Task: estimate the hybrid DFT (HSE06) result for chromium replacing aluminum in aluminum arsenide (AlAs).
Answer: dNN(Cr–As) at q = +1 2.46 Å, Cr displacement from the ideal lattice site, charge state +1 0.08 Å, dNN(Cr–As) at q = 0 2.47 Å, Cr displacement from the ideal lattice site, charge state 0 0.07 Å, dNN(Cr–As) at q = -1 2.48 Å and Cr displacement from the ideal lattice site, charge state -1 0.01 Å

Q: What does hybrid DFT (HSE06) give for chromium replacing boron in c-BAs?
A: The dNN(Cr–As) at q = +1 is 2.28 Å, the Cr displacement from the ideal lattice site, charge state +1 is 0.17 Å, the dNN(Cr–As) at q = 0 is 2.28 Å, the Cr displacement from the ideal lattice site, charge state 0 is 0.12 Å, the dNN(Cr–As) at q = -1 is 2.29 Å and the Cr displacement from the ideal lattice site, charge state -1 is 0.10 Å.